When K2PdO2 (Immm, #71) is calculated with r2SCAN, the volume is 16.1 Å³ per atom.

When PrNi (Cmcm, #63) is calculated with r²SCAN, quasi-harmonic to first order, the mean linear thermal expansion at 300 K by r2SCAN is 13.97 10⁻⁶/K, the mean linear thermal expansion from 300 to 1000 K by r2SCAN is 14.5 10⁻⁶/K, the mean Grüneisen parameter at 300 K by r2SCAN is 1.29 and the thermal pressure coefficient at 300 K by r2SCAN is 2.40 MPa/K.